PET-OMat-S (machine-learned potential) run on Pb3 Sn1 Te4 [R-3m], Se-on-Te substitution (SeTe) (next to 3 Pb and 3 Sn), 1/16 substitution finished: substitution energy = -0.23 eV
DFT (PBEsol) run on Ba4 S1 Se3 [R-3m] finished: theoretical widest gap near the Fermi level = 1.852 eV, theoretical gap between filled and empty levels = 1.852 eV
BEEF-vdW run on S2 Sm1 Tl1 [R-3m] finished: density of states within about 0.4 eV of the Fermi level = 1.446 states/eV per atom, spin polarisation near the Fermi level = 87.91 %, largest spin moment on one atom = 5.202 μB
r2SCAN meta-GGA run on Mg1 Pb2 S5 Sn2 [R3m] finished: lattice constant a = 4.062 Å, lattice constant c = 50.50 Å
optB88-vdW run on Mn2SCl2 [C2/m] finished: largest spin moment on one atom = 4.431 μB
AM05 run on Al1 Au3 Ca2 Ga4 [C222] finished: density of states within about 0.4 eV of the Fermi level = 0.402 states/eV per atom
HSE06 hybrid DFT run on Ba1 S4 Sr3 [P4/mmm], (110)-oriented surface, d_slab = 12.2 Å finished: electron affinity = 1.63 eV
SCAN+rVV10 run on N5 Sc4 Ti1 [I4/mmm] finished: density of states within about 0.4 eV of the Fermi level = 0.155 states/eV per atom
DFT (PBEsol) run on Co1 Hf1 Sc1 Zn1 [P4mm], (110)-oriented surface, d_slab = 4.5 Å finished: work function = 3.79 eV
DD-r2SCANH run on S2 Se1 Te2 Zn5 [R3m], neutral vacant Te site (VTe) (site 2 of 2), 40-atom simulation cell finished: theoretical widest gap near the Fermi level = 1.692 eV, theoretical gap between filled and empty levels = 1.692 eV
r2SCAN meta-GGA run on Al2 In2 N3 P1 [Pm], neutral antisite In on the P sublattice (InP), vs. pure elements, 32 atoms/cell finished: formation energy = 1.42 eV
r2SCAN meta-GGA run on Al3 Ga2 Ru1 Sc3 [P-62m], (10-10)-oriented surface, d_slab = 17.2 Å finished: mean distance to the nearest neighbour = 2.634 Å, distance between the film's outermost nuclei = 15.96 Å, shortest distance between two atoms = 2.516 Å